Computed values

## amorphous In-Ga-Zn oxide (In:Ga:Zn = 1:3:6), H atom (of a hydroxyl; nearest O at 0.979 and 1.92 Å; its O has Zn at 1.94 Å (which has 4 O), Zn at 2.07 Å (3 O), Ga at 2.34 Å (5 O)) at interstitial H (charge -1; as a hydroxyl; nearest metals Zn at 2.4 Å, Zn at 2.5 Å, Ga at 2.8 Å, Ga at 2.9 Å and Zn at 2.9 Å)
HSE06 on r2SCAN geometries results
remark: such values missed their lab check, which had only other elements; a learned potential made the glass; it may ionize in a larger cell; metals trap two of the electrons, and in HSE06 such forms are almost never as stable as charge +1
²H NMR quadrupolar coupling parameter C_Q: 0.255 MHz
electric field gradient asymmetry parameter: 0.05

## amorphous Ta2O5 with 4.7 OH per nm², reaction C3H9Si* + H2O → C3H10OSi + H* at a full inhibitor layer of (dimethylamino)trimethylsilane (bound by SiMe3(NMe2) + H* → SiC3H9* + C2H7N; 3.9 per nm²), 1.27 nm² cell
optB88-vdW//r2SCAN+rVV10 results
remark: r2SCAN+rVV10 missed its lab check on layers' densities and losses; one patch of a glass that a learned potential made; the slab has a lower form
final-state energy with products adsorbed, relative to reactants at infinite separation: -0.28 eV
ΔE, separated reactants → separated products: 0.79 eV
desorption energy of the gaseous by-product: 1.07 eV